DFT results

formula	space group	system	method	remark	ΔE$_{rxn}$ per atom removed (overall reaction) [eV]
β-ZrF$_4$(100) bearing one additional ZrF$_4$ unit	-	reaction Zr* + 4 F* + Hacnac(g) → ZrF3(acnac)(g) + HF(g) (acnac = 4-iminopent-2-en-2-olate) at the added Zr atom (originally bonded to 6 F), 1.54 nm^2 surface supercell	ωB97M-V//r2SCAN+rVV10	r2SCAN+rVV10 missed its lab check on which materials etch	1.85
ScF$_3$ (bulk)	Pm-3m	etch reaction ScF3(s) + 3 NH3(g) → Sc(NH2)3(g) + 3 HF(g)	HSE06-D3(BJ)//r2SCAN+rVV10	only r2SCAN+rVV10 has a lab check's verdict	7.66
F-covered monoclinic ZrO$_2$(-111), 18.0 F atoms/nm²	-	reaction Zr* + 4 F* + 2 Zn(C2H5)2(g) → Zr vacancy + ZrF2(C2H5)2(g) + 2 ZnF(C2H5)(g) at a top Zr atom (originally bonded to 6 F; already out on the surface, 6.4 Å from its lattice site), with surface reconstruction, 1.33 nm² surface cell	HSE06-D3(BJ)//r2SCAN+rVV10	r2SCAN+rVV10 missed its lab check on which materials etch; the surface has many rebuilt forms, and lower ones may exist; the surface is metastable, as it has a lower form	4.81
bulk HfF4	C2/c	etch reaction HfF4(s) + 3 iPrOH(g) → HfF(OiPr)3(g) + 3 HF(g)	rev-vdW-DF2//r2SCAN+rVV10	only r2SCAN+rVV10 has a lab check's verdict	3.12
bulk CoCl2	R-3m	etch reaction CoCl2(s) + Hdmae(g) → CoCl(dmae)(g) + HCl(g) (dmae = 2-dimethylaminoethoxide)	ωB97M-V//r2SCAN+rVV10	only r2SCAN+rVV10 has a lab check's verdict; its electronic state is in doubt	2.34
Y$_2$O$_3$ (bulk)	Ia-3	etch reaction 1/2 Y2O3(s) + 3 CF3COOH(g) → Y(CF3COO)3(g) + 1.5 H2O(g)	ωB97M-V//r2SCAN+rVV10	only r2SCAN+rVV10 has a lab check's verdict	0.49
bulk CuCl	F-43m	etch reaction CuCl(s) + CH4(g) → Cu(CH3)(g) + HCl(g)	HSE06-D3(BJ)//r2SCAN+rVV10	only r2SCAN+rVV10 has a lab check's verdict	4.07
fivefold-coordinated site on the α-AlF$_3$ (01-12) surface	-	reaction Al* + 3 F* + Hdmae(g) → Al vacancy + AlF2(dmae)(g) + HF(g) (dmae = 2-dimethylaminoethoxide) at a top Al atom (originally bonded to 5 F), 1.92 nm^2 surface supercell	HSE06-D3(BJ)//r2SCAN+rVV10	r2SCAN+rVV10 missed its lab check on which materials etch	4.35
LaF$_3$(0001)	-	reaction La* + 3 F* + 3 Hdmae(g) → La vacancy + La(dmae)3(g) + 3 HF(g) (dmae = 2-dimethylaminoethoxide) at a top La atom (originally bonded to 9 F), 1.33 nm^2 surface supercell	rev-vdW-DF2//r2SCAN+rVV10	r2SCAN+rVV10 missed its lab check on which materials etch	5.94
CaF$_2$(111)	-	reaction Ca* + 2 F* + HI(g) → Ca vacancy + CaFI(g) + HF(g) at a top Ca atom (originally bonded to 7 F), 1.52 nm^2 surface supercell	RPBE//r2SCAN+rVV10	r2SCAN+rVV10 missed its lab check on which materials etch	4.45
SnF$_4$(001)	-	reaction Sn* + 4 F* + 2 CH3SH(g) → Sn vacancy + SnF2(SCH3)2(g) + 2 HF(g) at a top Sn atom (originally bonded to 6 F), 1.65 nm^2 surface supercell	rev-vdW-DF2//r2SCAN+rVV10	r2SCAN+rVV10 missed its lab check on which materials etch	2.66
MgO(100) at zero adsorbate coverage	-	reaction Mg* + 2 CH3SH(g) → Mg vacancy holding 2 H + Mg(SCH3)2(g) at a top Mg atom (originally bonded to 5 O), 1.41 nm^2 surface supercell	HSE06-D3(BJ)//r2SCAN+rVV10	r2SCAN+rVV10 missed its lab check on which materials etch	3.01